First-principles data

crystal	symmetry	system	method	remark	result
Cu(111) (clean surface)	-	reaction [C4H9S]* + HfCp2Cl2 → Cl* + [C4H9S]Hf(C5H5)2Cl (HfCp2Cl2 = dichlorobis(cyclopentadienyl)hafnium) at a full inhibitor layer of butanethiol (bound by BuSH → C4H9S* + ½ H2; 6.1 per nm²), less one molecule per cell,, surface cell area 1.48 nm², p = 10 Pa	transition-state theory on optB88-vdW//r2SCAN+rVV10	not checked against measurements; an inhibitor lifts off the surface, over an unknown barrier; from a constrained structure, not a true saddle; the final products' energy is unknown; with estimated vibrations	log10(r_net / s⁻¹) per site at 150 °C, competing reactions neglected -31.0; log10(r_net / s⁻¹) per site at 250 °C, competing reactions neglected -25.3; log10(r_net / s⁻¹) per site at 350 °C, competing reactions neglected -21.4
(101) face of alpha-cristobalite SiO2 carrying 4.9 hydroxyls per square nanometre as single silanols	-	C atom (in a molecule with no bond to the surface; bonded to 3 H and C; C-C 1.51 Å; one of 3 alike) of intact adsorbed Hf(NEtMe)4, 0.61 nm⁻² coverage	HSE06 ΔSCF on r2SCAN+rVV10 geometries	not checked against measurements; at best metastable, as a reacted form is lower	C 1s core-level shift vs. C bound to 3 H and another C in gas-phase TEMAH -0.23 eV
amorphous In-Ga-Zn oxide (In:Ga:Zn = 4:2:3)	-	H atom (neighbours In at 1.87 Å (which has 4 O), In at 2.06 Å (4 O), Zn at 2.21 Å (3 O); nearest O at 2.64 and 2.67 Å) at an O vacancy holding one H (charge +1; as H on metal; the missing O was bonded to 2 In and 1 Zn; nearest metals In at 2.0 Å, Zn at 2.1 Å, In at 2.1 Å, Ga at 3.5 Å and In at 3.5 Å)	LAK on r2SCAN geometries	such values missed their lab check, which had only other elements; a learned potential made the glass	nuclear quadrupole coupling constant C_Q of ²H 0.038 MHz; EFG asymmetry parameter η 0.77
the aqueous equilibrium [TiOCl3(OH)]²⁻ + Cl⁻ + H⁺ ⇌ [TiOCl4]²⁻ + H2O	-	-	LC-ωPBE-D3(BJ)/SMD//B3LYP-D4 with no outer waters and a literature proton hydration energy	not checked against measurements, and ωB97M-V/SMD's mean absolute error on binding constants is 8.1 log units	log Keq at 25 °C 10.6
amorphous InGaZnO4 cooled from the melt at 3 K/ps	-	O atom (bonded to 2 Ga and 2 Zn at 1.91 to 2.19 Å), melt-quench model no. 3, without defects	r2SCAN with semicore states	such values missed their lab check; a learned potential made the glass	¹⁷O quadrupole coupling constant (C_Q) -3.27 MHz
gaseous Mn(OH)2⁻	-	quintet, anion of: dihydroxomanganese	ωB97X-D3(BJ)	-	E_ZPE 0.642 eV; lowest vibrational frequency in the harmonic approximation 110 cm-1; highest ν_harm 3870 cm-1
MoF adsorbed on Mo(110) already carrying 7.1 N adatoms per square nanometre	-	lateral cell area: 1.12 nm²	rev-vdW-DF2	this method missed its lab check on clean surfaces	ΔEf (vs. Mo(s), HF(g), H2(g)) -0.85 eV; adsorption energy penalty vs. the clean surface (positive = weaker binding) -0.52 eV
gas-phase dissociative ionization e⁻ + chd → C6H7 (SMILES [CH]1C=CC=CC1) + H⁺ + 2 e⁻	-	parent molecule: 1,3-cyclohexadiene	ωB97M-V//ωB97X-D3(BJ)	-	reaction threshold energy from thermochemistry at 0 K 16.61 eV
gas-phase addition reaction of MoO2F2 with CH3OH giving MoO(CH3O)(OH)F2	-	-	transition-state theory with Eckart tunneling on ωB97M-V//ωB97X-D3(BJ)	not checked against measurements; may be far slower at low pressure	common logarithm of the limiting high-pressure reaction probability per collision at 100 °C -11.4; common logarithm of the limiting high-pressure reaction probability per collision at 200 °C -10.2; common logarithm of the limiting high-pressure reaction probability per collision at 300 °C -9.4; common logarithm of the limiting high-pressure reaction probability per collision at 400 °C -8.8
dissociation of Co(CH3NC(CH2)NCH3)* into Co* and CH3NC(CH2)NCH3* on Si-terminated CoSi2(111)	-	-	harmonic transition-state theory on optB88-vdW//rev-vdW-DF2	the same calculation in rev-vdW-DF2 missed its lab check on barriers; no saddle was found on the path	decadic logarithm of the forward rate coefficient in s⁻¹ at 200 °C 11.7; decadic logarithm of the forward rate coefficient in s⁻¹ at 300 °C 12.0; decadic logarithm of the forward rate coefficient in s⁻¹ at 400 °C 12.3; log10 of the reverse rate coefficient in s⁻¹ per surface site at 300 °C, for unit coverages of the reacting species 9.2
amorphous MgSiO3	-	reaction Si-O + NH3 → Si-NH2 + H-O of one molecule with one Si-O bond, at one 1.56 Å bond picked for a low transition state and for a low product, with the attacked Si bonded to 4 O, and the leaving O to 1 Si and 1 Mg at an angle of 135° to the bond	rev-vdW-DF2 on r2SCAN+rVV10 geometries	not checked against measurements; a learned potential made the glass; other bonds change too; the search is unsure in glasses with a metal	pre-reaction complex (PRC) formation energy from the free gas molecule and the empty glass host -1.13 eV
beta-Si3N4	P63/m	C on N's site next to interstitial O, charge +1, on the N site with 3 Si at 1.73 Å	DFT (r2SCAN)	-	N Bader charge (mean of 2 atoms, 3.0 Å from defect centre) -2.30 e; N Bader charge (mean of 2 atoms, 3.1 Å from defect centre) -2.31 e; Bader charge of one N atom 3.2 Å from the defect center -2.32 e; Si Bader charge (mean of 2 atoms, 3.3 Å from defect centre) 3.08 e
single hydrogen atom at an oxygen vacancy site in amorphous In-Ga-Zn oxide, cation ratio In:Ga:Zn = 2:1:2	-	avg. over sites	DD-PBE0	a learned potential made the glass; not checked against measurements; leaves out levels buried in the valence band, so may be too shallow; some of its traps are shallow in r2SCAN, and may ionise in a larger cell	filled KS defect level referenced to the conduction-band minimum, charge -1 -1.54 eV
dissociative electron attachment to gas-phase Si(OH)2 forming OH⁻ and Si(OH)	-	-	r2SCAN-D4//ωB97X-D3(BJ)	not checked against measurements	reaction threshold energy from thermochemistry at 0 K 3.60 eV
the gas-phase dissociative ionization e⁻ + Mo(OMe) → Mo + OCH3⁺ (rearranged) + 2 e⁻	-	-	B2GP-PLYP-D3(BJ)//ωB97X-D3(BJ)	not checked against measurements	reaction threshold energy from thermochemistry at 0 K 10.31 eV
L12 MgAg3	Pm-3m	r2SCAN structure	r2SCAN + Boltzmann transport with a constant mean free path	this method missed its lab check; the bands' parts of the mean Hall coefficient nearly cancel, so unequal scattering could change even its sign	ordinary Hall coefficient R0 in the weak-field limit at 295 K (negative for electron-like carriers) -0.319 ×10⁻¹⁰ m³/C
single gas-phase pair of neutral Br and Y atoms	-	unrestricted formalism, lowest electronic state obtained	scalar-relativistic CCSD(T)	less sure, as one determinant describes the pair poorly; unlike r2SCAN's	net number of unpaired electrons at 1.2 Å 2
amorphous In-Zn-O with In:Zn = 1:1	-	O atom (bonded to 2 In and 1 Zn at 2.01 to 2.24 Å), melt-quench model no. 1, without defects	r2SCAN with semicore states	such values missed their lab check; a learned potential made the glass	¹⁷O quadrupole coupling constant (C_Q) 1.55 MHz
individual platinum atom adsorbed on TiN(111) with a full oxygen adlayer continuing the nitrogen sublattice	-	-	rev-vdW-DF2	the same calculation in r2SCAN+rVV10 missed its lab check on barriers; the adatom is metastable, as it's lower once it enters or rearranges the surface; an idealized termination	hopping barrier along the easiest diffusion direction 0.271 eV
amorphous indium gallium zinc oxide with an atomic ratio of In:Ga:Zn = 3:2:1	-	O atom (bonded to 3 In and 1 Ga; 3.89 Å from the defect) at interstitial H (charge -1; as H on metal; nearest metals In at 1.9 Å, In at 1.9 Å, Zn at 2.7 Å, In at 3.2 Å and In at 3.3 Å)	DFT (r2SCAN)	not checked against measurements; a learned potential made the glass; usually not the lowest form at this charge; without the cell's charged background, about 0.2 eV higher per unit of positive charge; with the core hole its sign may differ	initial-state O 1s binding energy relative to the average for oxygen in the defect-free film -0.18 eV; initial-state O 1s core-level binding energy shift relative to the same atom in the defect-free structure -0.21 eV
Ru(0001) (clean surface)	-	HfCl4 adsorbed on a full inhibitor layer of butanethiol (bound by BuSH → C4H9S* + ½ H2; 5.7 per nm²), less one molecule per cell,, surface cell area 1.57 nm², p = 10 Pa	transition-state theory on r2SCAN+rVV10	not checked against measurements; with estimated vibrations	log10 of the fractional coverage of physisorbed or chemisorbed intact molecules in equilibrium with the gas at 250 °C, not counting reactions -9.3
TiN(111) bearing a full monolayer of O on the next N sites, one third of them capped with H, vs. amorphous SiO2 at 4.1 OH/nm²	-	initial uptake of Mo(CO)6 with no inhibitor, precursor gas at 10 Pa	transition-state theory on r2SCAN+rVV10 (no better than guessing on published processes)	this method missed its lab check on sticking probabilities; first steps on ideal surfaces, not a film's selectivity; one patch of a glass that a learned potential made; the slab has a lower form; this approach missed its lab check on selectivity; uptake on oxidised TiN may be too low	orders of magnitude in uptake-rate ratio, oxidized TiN over SiO2, at 150 °C -4.4; orders of magnitude in uptake-rate ratio, oxidized TiN over SiO2, at 250 °C -3.4; orders of magnitude in uptake-rate ratio, oxidized TiN over SiO2, at 350 °C -2.8
BH3(ads) on Co(0001)	-	-	rev-vdW-DF2	-	shortest B–Co bond length between adsorbate and surface 2.04 angstrom; shortest H–Co bond length between adsorbate and surface 1.77 angstrom; d(B–H) in the adsorbate 1.28 angstrom
single gas-phase pair of neutral Tc and I atoms	-	lowest electronic state found, relative to the separated-atom limit	scalar-relativistic CCSD(T)	not checked against measurements	energy relative to the separated atoms at R = 0.35 Å 8720.0 eV; energy relative to the separated atoms at R = 0.4 Å 6009.8 eV; energy relative to the separated atoms at R = 0.45 Å 4336.8 eV; energy relative to the separated atoms at R = 0.5 Å 3230.5 eV; energy relative to the separated atoms at R = 0.6 Å 1852.5 eV; energy relative to the separated atoms at R = 0.7 Å 1070.6 eV